Calculated properties

Calculations on Be4Te3Se in Amm2, orthorhombic with PET-MAD-S 1.6 (machine-learned potential) yield a formation energy referenced to the P42/mnm phases of BeSe and BeTe of 25.49 meV per atom. Calculations on Be4TeSe3 in Amm2, orthorhombic with PET-MAD-S 1.6 (machine-learned potential) yield a formation energy referenced to the P42/mnm phases of BeSe and BeTe of 30.54 meV per atom.